Crystal  Symmetry  Functional  Lattice constant a [Å]  b lattice parameter [Å]  c-axis lattice parameter [Å]
Co3 Ir3 Mo2  Pm, No. 6  r²SCAN  5.332  4.265  5.336